compound, symmetry, case, method, result
Ga4Al2P3Sb3, Pm, -, HSE06 hybrid DFT, computed widest band gap in the vicinity of the Fermi level 0.450 eV; computed energy gap between occupied and unoccupied states 0.450 eV
RhCo(001) slab, P2/m, film 18.9 angstroms in thickness, DFT (PBEsol), total magnetic moment per atom 1.0 Bohr magnetons per atom